## LaAuZn2Si (C2), Ge substituting for Si, 1 in 5
SevenNet-0 (machine-learned potential) results
ΔE_sub: 0.01 eV

## orthorhombic lanthanum titanium trioxide (No. 62), chlorine dopant on an oxygen site (4-fold site), site fraction 1/24
SevenNet-l3i5 (machine-learned potential) results
ΔE_sub: 4.29 eV